Computed values

Within r2SCAN, an O atom (bonded to 3 In; 3.73 Å from the defect) at interstitial H (charge -1; as H on metal; nearest metals In at 1.8 Å, Zn at 1.9 Å, Zn at 2.1 Å, Zn at 2.3 Å and In at 3.2 Å) in a-InGaZnO4 cooled at a rate of 3 × 10¹² K/s (remark: such values missed their lab check; a learned potential made the glass; usually not the lowest form at this charge; includes a lasting rearrangement of the glass; the sign means little, as η is near 1) is found to have a nuclear quadrupole coupling constant C_Q of ¹⁷O of 1.70 MHz and an EFG asymmetry parameter η of 0.99.